Simulation summary

compound & symmetry & system & method & result \\
\hline
wolframite-type FeMoO4 & P2/c & (001) surface, 7.3 Å film & PET-OMat-S (machine-learned potential) & surface energy γ 0.7 J/m2 \\
CaPd4Sn2 & I4/mcm & Li substituting for Pd, 1 in 16 & PBEsol & D(E) averaged from about 0.4 eV below to about 0.4 eV above E$_{F}$ 0.403 states/eV per atom \\
MnTe$_{2}$ & P$\bar{3}$m1 & two-dimensional (2D) nanosheet, 2 layers & HSE06 & calculated electronic band gap 0.0 eV \\
Ca2Ir4ZnGa3 & P-4m2 & - & HSE06 & D(E) averaged from about 0.4 eV below to about 0.4 eV above E$_{F}$ 0.275 states/eV per atom \\